Computed values

## Al5InAs6 [No. 5], neutral In-site vacancy (VIn), periodic cell with 48 atoms
PBEsol results
remark: doubtful: the moment doesn't fit the electron count, so bands are partly filled on this k-mesh
calculated largest gap near E_F: 1.183 eV
calculated HOMO-LUMO energy gap ΔE_HL: 0.000 eV

## Pt2SeS [No. 123]
BEEF-vdW results
mean density of states in a window of roughly ±0.4 eV centred on E_F: 0.534 states/eV per atom
G_Hill: 31.17 GPa
VRH Young's modulus: 86.22 GPa
PtS–PtSe mixing energy (Fm-3m endmembers as reference): 31.84 meV atom⁻¹
polycrystalline Poisson's ratio ν (Hill average): 0.383
longitudinal wave velocity of the polycrystalline aggregate: 3.747 km/s

## Sb2S2Se [R-3m], As substituting for Se, 1 in 7
r2SCAN+D3(BJ) results
cell length a: 3.928 Å
cell parameter along the c axis: 28.07 Å
⟨d_NN⟩ (dopant site, 6-fold coordination): 2.872 Å
atomic volume change ΔΩ/Ω_0: -0.606 %

## RuSrBa2O5 [No. 71]
PBEsol results
enthalpy of formation: -2.24 eV/atom

## MgAs2 [Cmce]
r2SCAN results
calculated band-gap energy: 0.24 eV

## Al3ZnPd4La2 [No. 21], neutral La-site vacancy (VLa), pure-element reservoirs, 30-atom supercell
r2SCAN+SOC results
remark: doubtful: it includes the strain energy of another functional's geometry
E_form: 3.72 eV

## RhKCs2F6 [No. 225], Na on the K site (NaK), 1 out of 4
PBEsol results
ΔE_sub: 0.32 eV

## Cu4Si2SeS5 [No. 8]
SCAN0 results
remark: doubtful: it includes the strain energy of another functional's geometry
Cu2SiS3–Cu2SiSe3 mixing energy (Cmc21 endmembers as reference): 0.685 meV atom⁻¹

## Ni2ZnAl2 [P4/mbm], Li substituting for Zn, 12.5% Li
PBEsol results
mean density of states in a window of roughly ±0.4 eV centred on E_F: 0.281 states/eV per atom

## MgLa2TiO6 [P21/c], Pb substituting for La, 1 in 8
r2SCANh results
calculated largest gap near E_F: 2.675 eV
calculated HOMO-LUMO energy gap ΔE_HL: 1.054 eV
M_tot per cell: 1 μB
maximum local spin moment: 0.186 μB

## Fe2CrVTa4 [No. 123]
PBEsol results
volume: 14.2 Å3/atom

## NbSrNO2 [No. 46], As on the N site (AsN), 1 out of 6
PBEsol results
calculated largest gap near E_F: 0.309 eV
calculated HOMO-LUMO energy gap ΔE_HL: 0.309 eV
expt.: undoped NbSrNO2 (perovskite): optical gap = 1.8 eV (powder, approximate value)

## ZrTi2Pd4Sb4 [I-42m]
PET-MAD-S 1.6 (machine-learned potential) results
Debye temperature derived from elastic moduli: 255.0 K

## Si2PN [No. 10]
r2SCAN results
median of the optical transition energies: 4.604 eV
SiN–SiP mixing energy (Pnnm endmembers as reference): 257.3 meV atom⁻¹

## In3GaS4Te2 [Cm], N substituting for S (site 4 of 4), 1 in 12
r2SCAN+SOC results
mean density of states in a window of roughly ±0.4 eV centred on E_F: 0.140 states/eV per atom

## Mg2AgGaSe4 [I-42m]
LDA results
enthalpy of formation: -0.81 eV/atom

## AlGaMgO4 [No. 8]
vdW-DF-cx results
calculated largest gap near E_F: 3.580 eV
calculated HOMO-LUMO energy gap ΔE_HL: 3.580 eV

## ZnMgSSe [No. 6], Ga on the Zn site (GaZn) (next to 1 S and 3 Se), doped with 12.5% gallium
r2SCAN results
calculated largest gap near E_F: 1.854 eV
calculated HOMO-LUMO energy gap ΔE_HL: 0.000 eV

## antiferrodistortive strontium titanium oxide, Ba on the Sr site (BaSr), 1 out of 8
BEEF-vdW results
ΔE_sub: 0.27 eV

## KAs2 [No. 12]
MACE-MPA-0 (machine-learned potential) results
bulk elastic modulus: 20 GPa

## NbTaCN(11-20) slab [No. 156], d_slab = 6.0 Å
r2SCAN results
mean nearest-neighbour (NN) spacing: 2.101 Å
height difference between the highest and lowest nuclei in the film: 4.278 Å
minimum interatomic distance: 2.008 Å

## CsCl-type CdLu(110) slab, d_slab = 12.8 Å
rev-vdW-DF2 results
workfunction: 3.86 eV

## ZnCd3Si4As8 [C2]
PBEsol results
volume: 23.2 Å3/atom

## PtLaMgGe2 [No. 119], Au on the Pt site (AuPt), 1 out of 5
r2SCAN+rVV10 results
ΔE_sub: 0.80 eV

## In2Cu9Ti [No. 12], neutral In-site vacancy (VIn), periodic cell with 36 atoms
HSE06 results
mean density of states in a window of roughly ±0.4 eV centred on E_F: 0.379 states/eV per atom

## SnIn2TeO8 [No. 65]
r2SCAN results
cell length a: 6.654 Å
b: 6.954 Å
cell parameter along the c axis: 6.426 Å

## V3C2(0001) slab [No. 167], d_slab = 6.8 Å
PBEsol results
specific surface energy: 3.81 J/m2

## PdNi3GeSi3 [R3]
WC results
remark: doubtful: the average over energy may be far from the value at the Fermi level itself, and can even change the other way
mean density of states in a window of roughly ±0.4 eV centred on E_F: 0.401 states/eV per atom

## Al5Ru6W(010) slab [No. 65], d_slab = 19.0 Å
r2SCAN results
mean density of states in a window of roughly ±0.2 eV centred on E_F: 0.524 states/eV per atom

## Ir3Nb2Mg(101) slab [No. 123], d_slab = 11.3 Å
PET-OMat-S (machine-learned potential) results
specific surface energy: 2.21 J/m2

## Ni2PdPtFe2 [No. 123]
PBEsol+DMFT results
calculated band-gap energy: 0.00 eV

## Fe2CoPd3 [P4/mmm]
HSE06 results
mean density of states in a window of roughly ±0.2 eV centred on E_F: 0.457 states/eV per atom
spin polarisation near the Fermi level: -58.06 %
maximum local spin moment: 3.465 μB